Simulation summary

Q: What does DFT (r2SCAN) give for As incorporated on the Se sublattice (next to 1 Cd and 3 Zn) in Cd3 S2 Se3 Zn2 [Cm, No. 8] (site fraction 1/9)?
A: The ΔE_sub is 2.15 eV.

Q: What does r2SCAN+D3(BJ) give for the Cd4 Hg1 O5 (1 0 0) surface [C2/m, No. 12] (14.4 Å thick film)?
A: The electron affinity (EA) is 4.71 eV.

Q: What does hybrid DFT (HSE06) give for Nb incorporated on the Co sublattice in CsCl-type CoSi [Pm3̄m, No. 221] (25% Nb substitution) (remark: doubtful)?
A: The total spin moment per cell is 1.779 μ_B and the maximum atom-resolved spin moment is 0.974 μ_B.

Q: What does DFT-LDA give for a substitutional Li atom (12-fold site) in A15 W (site fraction 1/32)?
A: The electronic density of states near the Fermi level (within about 0.4 eV) is 0.474 states/eV per atom.

Task: estimate the PET-OMat-S (machine-learned potential) result for a neutral missing Al atom (next to 6 Ag and 6 Al) in Ag3 Al3 Cu2 [P3m1, No. 156] (32-atom supercell, elemental reference states).
Answer: formation enthalpy 0.63 eV

Task: estimate the DFT (PBEsol) result for the Ag1 Mg6 Pt5 (0 0 1) surface [P2/m, No. 10] (13.7 Å thick film).
Answer: workfunction 4.28 eV

Task: estimate the r2SCAN+rVV10 result for F incorporated on the O sublattice (1-fold site) in Cr2 Fe1 O8 Sr1 [P3̄, No. 147] (site fraction 1/24).
Answer: electronic density of states near the Fermi level (within about 0.4 eV) 0.226 states/eV per atom, spin polarization around the Fermi energy -55.27 %, total spin moment per cell 15 μ_B and maximum atom-resolved spin moment 3.776 μ_B

Q: What does DFT (r2SCAN) give for As incorporated on the S sublattice (site 1 of 2) in Cu2 Ga2 S3 Te1 [C2, No. 5] (site fraction 1/12) (remark: doubtful)?
A: The total spin moment per cell is 0.282 μ_B and the maximum atom-resolved spin moment is 0.059 μ_B.

Q: What does DFT (r2SCAN) give for neutral antisite Zn on the Sc sublattice in Cd1 O8 Sc4 Zn1 [F4̄3m, No. 216] (28-atom supercell, elemental reference states)?
A: The formation enthalpy is 7.64 eV.

Task: estimate the PBEsol+D3(BJ) result for a neutral missing Sb atom in double perovskite Ba₂LuSbO₆ (calculated in a cell of 40 atoms).
Answer: total spin moment per cell 0.940 μ_B and maximum atom-resolved spin moment 0.111 μ_B

Q: What does DFT (r2SCAN) give for Li2NbOsO6 [R-3] (remark: not the ground state)?
A: The electronic density of states near the Fermi level (within about 0.4 eV) is 0.150 states/eV per atom, the spin polarization around the Fermi energy is 71.55 % and the maximum atom-resolved spin moment is 1.332 μ_B.

Q: What does PET-MAD-S 1.6 (machine-learned potential) give for In incorporated on the Ga sublattice (site 1 of 4) in As3 Ga6 P2 Sb1 [Pmm2, No. 25] (site fraction 1/12)?
A: The ΔE_sub is 0.33 eV.

Task: estimate the hybrid DFT (HSE06) result for As incorporated on the Pb sublattice (6-fold site) in red lead (Pb₃O₄) (site fraction 1/12).
Answer: calculated width of the largest electronic gap close to EF 1.075 eV and calculated HOMO-LUMO gap 0.000 eV
When undoped Pb3O4 (red lead, P42/mbc) is measured, the band gap is 2.25 eV.

Q: What does DFT (r2SCAN) give for a neutral missing Sr atom (14-fold site) in Bi1 Ga5 Sr5 [P6̄m2, No. 187] (calculated in a cell of 33 atoms)?
A: The electronic density of states near the Fermi level (within about 0.4 eV) is 0.257 states/eV per atom.

Task: estimate the HISS result for a sheet of CuF3.
Answer: electron affinity (EA) 8.11 eV

Q: What does DFT (PBEsol) give for YSc2Hf3C6 [C2/m]?
A: The cell volume per atom is 12.8 A^3/atom.

Task: estimate the DFT (r2SCAN) result for the C1 N3 Ta2 V2 (112̄0) surface [P3m1, No. 156] (7.8 Å thick film).
Answer: calculated band gap 0.00 eV

Task: estimate the hybrid DFT (HSE06) result for Cl substituting for F in LaSF [P-6m2] (1 in 18) (remark: doubtful: it includes the strain energy of another functional's geometry).
Answer: ΔE_sub 4.02 eV

Q: What does EV93 give for the Co4 Ta1 W1 (101̄0) surface [P3̄m1, No. 164] (12.1 Å thick film)?
A: The electronic density of states near the Fermi level (within about 0.2 eV) is 1.394 states/eV per atom.

Task: estimate the r2SCAN0 result for Er incorporated on the In sublattice in delafossite CuInO₂ [R3̄m, No. 166] (site fraction 1/7) (remark: doubtful).
Answer: calculated width of the largest electronic gap close to EF 2.922 eV and calculated HOMO-LUMO gap 2.922 eV

Q: What does DFT (r2SCAN) give for the C3 Ta2 W1 (0 0 1) surface [I4/mmm, No. 139] (6.6 Å thick film)?
A: The mean NN distance is 2.141 angstrom, the film thickness (nucleus to nucleus) is 4.619 angstrom and the minimum distance between any two atoms is 2.057 angstrom.

Q: What does HSEsol give for Ag3 S3 Se1 V1 [R3m, No. 160]?
A: The median optical transition energy E_med is 5.221 eV.

Q: What does DFT (PBEsol) give for the Ge2 Sc1 (0 0 1) surface [Cmcm, No. 63] (9.4 Å thick film)?
A: The surface energy is 1.35 J m⁻².

Q: What does DFT (PBEsol) give for Pb incorporated on the In sublattice in Ag2 Ba1 In2 Mg1 [P3̄m1, No. 164] (25% Pb substitution)?
A: The electronic density of states near the Fermi level (within about 0.4 eV) is 0.481 states/eV per atom.

Task: estimate the DFT (PBEsol) result for Ca4 In2 Pd1 Pt3 [P1, No. 1].
Answer: longitudinal sound velocity vl (polycrystalline) 3.763 km s⁻¹, vt (polycrystal) 1.942 km s⁻¹ and ΘD (elastic) 230.5 K

Q: What does PET-OMat-S (machine-learned potential) give for a neutral missing Ba atom (site 2 of 2) in Ba2 I6 K1 Tl1 [R3, No. 146] (30-atom supercell, elemental reference states)?
A: The formation enthalpy is 6.13 eV.

Task: estimate the DFT (r2SCAN) result for N incorporated on the O sublattice (next to 2 Bi and 1 In) in Bi1 In1 O4 [Cmmm, No. 65] (site fraction 1/16).
Answer: ΔE_sub 4.27 eV

Q: What does DFT (PBEsol) give for Ge7Si6C3 [R3m]?
A: The ΔEf is 0.41 eV atom⁻¹.

Q: What does DFT (r2SCAN) give for a neutral missing Si atom (site 2 of 3) in C2 Ge3 Si3 [Pmm2, No. 25] (calculated in a cell of 32 atoms)?
A: The electronic density of states near the Fermi level (within about 0.4 eV) is 0.137 states/eV per atom.

Q: What does DFT (r2SCAN) give for the (10-10) surface of ScAg3Zn2 [P63/mmc] (11.6 Å film)?
A: The electronic density of states near the Fermi level (within about 0.2 eV) is 0.465 states/eV per atom.

Q: What does LAK give for Br3 Cl4 Cs4 I1 Pb2 [Amm2, No. 38]?
A: The average electron effective mass is 0.36 m_0.

Q: What does HSE03 give for a 2D slab of S4 Se4 Ti1 Zr3 (remark: doubtful)?
A: The electron affinity (EA) is 5.21 eV.